DFT results

formula  system  method  remark  energy measured from that of the AbA BaB registry [meV per unit cell]  vertical distance between the nearest atomic planes of adjacent layers [Å]  interlayer shear mode frequency in the rigid-layer approximation [cm^-1]  ω_LBM (rigid layers) [cm^-1]
bilayer of H-MoSeTe (Se-Mo-Te from the bottom) on H-MoSeTe (Te-Mo-Se from the bottom) in AbA CbC stacking  bottom-up stacking notation, uppercase anions  DFT-LDA  not checked against measurements  14.49  2.957  17.2  25.9